Simulation summary

Within rev-vdW-DF2, AlHCp adsorbed on Al/Cu-terminated η2-CuAl(001) (axes b < c < a) is found to have a minimum bond length from adsorbed-species aluminum to surface copper of 2.56 Å, a shortest adsorbate-surface Al-Al bond length of 2.56 Å, a minimum bond length from adsorbed-species hydrogen to surface aluminum of 1.74 Å, an internal Al-C bond length of the adsorbate of 2.07 Å, a largest C-C bond length inside the adsorbate of 1.46 Å and an internal Al-H bond length of the adsorbate of 1.75 Å.